| Crystal | System | Theory | Remark | Result |
|---|---|---|---|---|
| electron-induced heterolytic dissociation ScCl₃(AsH₃) → ScCl₃⁻ + AsH₃⁺ in the gas phase | - | PBE0-D3(BJ)//ωB97X-D3(BJ) | not checked against measurements | thermodynamic threshold energy at 0 K 8.66 eV |
| the reaction CO* → C* + O* on Ru(0001) precovered with 5.9 CO per nm² | 1.02 nm² cell | rev-vdW-DF2 | not checked against measurements | reaction energy with each species adsorbed separately -0.09 eV |
| As_Rh defect 4.0 Å below the Rh(110) surface | - | rev-vdW-DF2 | - | vertical position of As above the clean surface's outermost atoms -3.94 Å; displacement Δr of As from its nominal lattice site 0.01 Å; minimum As–Rh interatomic distance 2.66 Å; net charge on arsenic (Bader partitioning) 0.23 e; largest shift in a host atom's position 0.03 Å |
| gas-phase oxidative-addition pathway from Rh(CH₂CHCH₂)(CO)₂ + HCl to RhH(CH₂CHCH₂)Cl(CO)₂ | - | ωB97M-V//ωB97X-D3(BJ) | this method missed its lab check on activation energies | activation enthalpy at 298 K relative to the separated reactants on the singlet surface 55.6 kJ/mol |
| In-Ga-Zn oxide (amorphous, 1:3:6 metal atomic ratio) | Zn atom (bonded to 4 O at 1.92 to 2.04 Å), melt-quench model no. 1, without defects | r²SCAN with semicore states | such values missed their lab check; a learned potential made the glass | ⁶⁷Zn C_Q 23.0 MHz |
| vitreous TiSi₂O₆ | reaction Ti-O + H2O → Ti-OH + H-O of one molecule with one Ti-O bond, at one typical 1.8 Å bond of the attacked TiO5 unit, leaving O attached to 1 Si and 1 Ti, its other bond at 123° to this one | transition-state theory on r²SCAN+rVV10 | not checked against measurements; a learned potential made the glass; other bonds change too; the search is unsure in glasses with a metal; includes the molecule's move from another atom, where it may react more easily; rough, as the saddle's unstable mode wasn't resolved; the attacked bond doesn't fully break; a higher saddle may lie on the way; no tunnelling or back reaction | log10 of the rate constant in s⁻¹ from the pre-reaction complex at 400 °C 4.8; log10 of the rate constant in s⁻¹ from the pre-reaction complex at 900 °C 8.5 |
| fluorite-type nickel disilicide | Ru incorporated on the Ni sublattice | DFT (PBEsol) | not checked against measurements | principal value of the isotropic elastic dipole tensor, P (positive = expansive) 3.1 eV |
| gas-phase dissociative electron attachment e⁻ + ZnMe(CH2Ph) → ZnMe + CH2Ph⁻ | - | B2GP-PLYP-D3(BJ)//ωB97X-D3(BJ) | not checked against measurements | thermodynamic threshold energy at 0 K 1.76 eV |
| a-InGaZnO₄ (low density, 5.53 g/cc) | Ga atom (bonded to 4 O; 3.04 Å from the defect) at an O vacancy holding one H (charge -1; as H on metal; the missing O was bonded to 3 In and 1 Ga; nearest metals Zn at 1.4 Å, In at 1.8 Å, In at 2.3 Å, Ga at 3.0 Å and Ga at 3.5 Å) | DFT (r2SCAN) | not checked against measurements; a learned potential made the glass; metals trap two of the electrons, and in HSE06 such forms are almost never as stable as charge +1; includes a lasting rearrangement of the glass; without the cell's charged background, about 0.2 eV higher per unit of positive charge; with the core hole its sign may differ | initial-state contribution to the Ga 1s binding energy shift from the average over Ga atoms in the defect-free film 0.60 eV; ΔE_B(Ga 1s, initial state) with respect to the same site in the defect-free cell 0.06 eV |
| dissociation of adsorbed AlHI₂ into adsorbed AlHI and I on the Al/Rh-terminated RhAl(110) surface | - | RPBE//rev-vdW-DF2 | a bond is so stretched that an adsorbate may be little more than its pieces | activation energy from the adsorbed reactant 0.10 eV |
| gaseous Ni(NH2)2 | name: diamidonickel | ωB97M-V//ωB97X-D3(BJ) | not checked against measurements; a ground state's spin is unsure; spin-contaminated | adiabatic ionization energy 8.35 eV |
| gas-phase dissociative electron attachment e⁻ + AlH3(NCMe) → AlH2(NCMe)⁻ + H | NCMe: acetonitrile | B2GP-PLYP-D3(BJ)//ωB97X-D3(BJ) | not checked against measurements | thermodynamic threshold energy at 0 K 2.66 eV |